{"compound": "Cs2NaBiF6", "space_group": "P4/mmm", "method": "DFT (PBEsol)", "unit-cell parameter a [Å]": 4.562, "c [Å]": 9.548}
{"compound": "Pt2Mo-type Ni₂V", "space_group": "No. 71", "system": "niobium incorporated on the vanadium sublattice, 11.1% Nb doping, -0.5% biaxial strain in the (100) plane", "method": "DFT (PBEsol)", "unit-cell parameter a [Å]": 2.538, "unit-cell edge length b [Å]": 3.503, "c [Å]": 7.466, "average distance from the impurity site to the 12 nearest atoms [Å]": 2.541, "atomic volume change ΔΩ/Ω0 [%]": 1.255}
{"compound": "orthorhombic Mo₅Nb", "space_group": "No. 65", "method": "DFT (PBEsol)", "unit-cell parameter a [Å]": 3.146, "unit-cell edge length b [Å]": 4.466, "c [Å]": 13.33, "theoretical density [g/cm³]": 10.15, "⟨dNN⟩ [Å]": 2.697, "minimum distance between any two atoms [Å]": 2.687}
{"compound": "monoclinic Al₃Cu", "space_group": "No. 12", "system": "tin incorporated on the aluminum sublattice (next to 9 Al and 3 Cu), 1 of 27 replaced", "method": "DFT (PBEsol)", "unit-cell parameter a [Å]": 4.980, "unit-cell edge length b [Å]": 2.875, "c [Å]": 8.634, "average distance from the impurity site to the 12 nearest atoms [Å]": 2.896, "atomic volume change ΔΩ/Ω0 [%]": 2.496}
{"compound": "MnFePtNi5", "space_group": "Immm", "system": "Au substituting for Pt, 1 in 4", "method": "DFT (PBEsol)", "unit-cell parameter a [Å]": 5.085, "unit-cell edge length b [Å]": 5.084, "c [Å]": 7.119, "average distance from the impurity site to the 12 nearest atoms [Å]": 2.550, "atomic volume change ΔΩ/Ω0 [%]": 0.568}
{"compound": "cubic Cd₃Na", "space_group": "No. 225", "method": "DFT (PBE)", "unit-cell parameter a [Å]": 7.179, "theoretical density [g/cm³]": 6.467, "⟨dNN⟩ [Å]": 3.109, "mean Cd–neighbor distance (8 nearest neighbors) [Å]": 3.109}
{"compound": "monoclinic CoFe", "space_group": "No. 12", "method": "DFT (PBE)", "unit-cell parameter a [Å]": 8.980, "unit-cell edge length b [Å]": 2.829, "c [Å]": 5.745, "theoretical density [g/cm³]": 8.276, "⟨dNN⟩ [Å]": 2.448, "lattice parameter β (conventional cell) [°]": 108.8, "lab value": "CoFe (wairauite, Pm-3m): density = 8.23 g/cm³ (calculated from X-ray cell)"}
{"compound": "trigonal HfN₃TiZr", "space_group": "No. 156", "system": "fluorine incorporated on the nitrogen sublattice (site 4 of 6), doped with 5.56% fluorine", "method": "DFT-LDA", "unit-cell parameter a [Å]": 3.123, "c [Å]": 15.27, "average distance from the impurity site to the 6 nearest atoms [Å]": 2.387, "atomic volume change ΔΩ/Ω0 [%]": 1.025}